With DFT-r2SCAN, we obtain for Pb$_3$Sn$_2$SeTe$_4$ (I4/mmm, #139) (remark: doubtful: the gap is so narrow that the bands may be inverted) a directionally averaged hole effective mass (harmonic mean) of 0.083 m_0.

Calculations on Fe$_3$CoNi$_3$ (R3m, #160) with MEAM (force field) yield a compression modulus of 190 GPa.

Calculations on a neutral P-on-Al antisite (site 5 of 5) in InAl5P2Sb4 (P1) (36-atom cell, from the pure elements) with DFT-PBEsol yield a formation energy E$_f$ of 1.81 eV.

With DFT-r2SCAN, we obtain for neutral antisite Ni on the Pd sublattice (next to 2 Ni, 2 Pd and 8 Pt) in Pt$_4$Pd$_3$Ni (C2/m, #12) (32-atom supercell, referenced to the pure elements) a formation energy E$_f$ of -0.23 eV.

Calculations on ordered Sn$_{0.375}$Ge$_{0.625}$Te (Cm, #8) with DFT (LDA) (remark: doubtful: it includes the strain energy of another functional's geometry) yield an E$_{form}$ of -0.12 eV per atom.

Calculations on a neutral Cu monovacancy (site 1 of 7) in Cu$_{14}$ZnSn (Amm2, #38) (48-atom supercell, referenced to the pure elements) with DFT-r2SCAN yield a formation energy E$_f$ of 1.25 eV.

With DFT-r2SCAN, we obtain for Ga substituting for Al in BaLaAl$_2$Ge$_2$ (P$\bar{3}$m1, #164) (sublattice concentration 1/8) a density of states within about 0.4 eV of the Fermi energy of 0.411 states/eV per atom.

Calculations on CdCu$_2$O$_3$ (Pmmn, #59) with DFT-r2SCAN yield a density of states within about 0.4 eV of the Fermi energy of 0.288 states/eV per atom.

With DFT-PBEsol, we obtain for Li$_2$MnF$_5$ (P$\bar{1}$, #2) a largest atomic spin magnetic moment of 3.312 μB.

With DFT (LDA), we obtain for a neutral F monovacancy in cubic KCuF$_3$ (40 atoms/cell) a density of states within about 0.4 eV of the Fermi energy of 0.329 states/eV per atom.

Calculations on a sheet of CaZnAsCl (R$\bar{3}$m, #166) (2-layer) with HSEsol yield a calculated smallest valence-to-conduction band gap at the same k-point of 1.717 eV and a directionally averaged hole effective mass (harmonic mean) of 0.220 m_0.

With DFT-r2SCAN, we obtain for a neutral Zr monovacancy in ZrGaAl$_2$ (P4/mmm, #123) (32-atom supercell, referenced to the pure elements) (remark: doubtful) a formation energy E$_f$ of 1.50 eV.

With DFT (LDA), we obtain for TiVMoCo (F$\bar{4}$3m, #216) (remark: doubtful: it includes the strain energy of another functional's geometry) an E$_{form}$ of -0.21 eV per atom.

With BEEF-vdW, we obtain for CdHgZn$_3$Te$_5$ (R3m, #160) (remark: doubtful: it includes the strain energy of another functional's geometry) an E$_{form}$ of -0.35 eV per atom.

With DFT-PBEsol, we obtain for AgBS$_2$ (R3c, #161) a ⟨ε$_∞$⟩ of 6.024, an onset energy of strong light absorption (abs. coeff. 10/μm) of 2.301 eV, a reflectivity R(λ = 589 nm) of 27.26 %, a 589 nm refractive index of 3.157, an imaginary refractive index (589 nm) of 0.283 and a 193 nm refractive index of 2.166.

With DFT-PBEsol, we obtain for the (110) surface of Ti2MnFe (Fm-3m) (8.3 Å film) a net magnetization of 0.36 μB per atom.

With DFT-HSE06, we obtain for Pb$_4$SnS$_4$Se (Imm2, #44) a calculated smallest valence-to-conduction band gap at the same k-point of 0.531 eV.

Calculations on a neutral Zn monovacancy in Sc$_2$ZrZn (P4/mmm, #123) (32-atom supercell, referenced to the pure elements) with r2SCAN+SOC (remark: doubtful: it includes the strain energy of another functional's geometry) yield a formation energy E$_f$ of 1.65 eV.

With DFT-r2SCAN, we obtain for Fr2Se3 (Cmc21) an E$_{form}$ of -0.94 eV per atom.

With MACE-MPA-0 (machine-learned potential), we obtain for the (110) surface of MoCo$_8$ (I4/mmm, #139) (15.8 Å thick film) a specific surface energy of 2.60 J/m².

With DFT-HSE06, we obtain for In substituting for Si in Ba$_2$Ga$_3$Si (Fmmm, #69) (sublattice concentration 1/4) a substitutional energy of 0.31 eV.

With DFT-PBEsol, we obtain for a neutral Zn monovacancy (site 2 of 3) in Zn$_6$S$_5$Se (P31m, #157) (36 atoms/cell) (remark: doubtful) a total magnetic moment per cell of 0.218 μB and a largest atomic spin magnetic moment of 0.051 μB.

With DFT-HSE06, we obtain for a neutral Pt monovacancy in PtPd$_4$Cu$_3$ (Pmma, #51) (32 atoms/cell) a density of states within about 0.4 eV of the Fermi energy of 0.462 states/eV per atom.

With DFT-PBEsol, we obtain for ordered Cs$_{0.5}$Na$_{2.5}$Bi (P3m1, #156) a compression modulus of 13 GPa.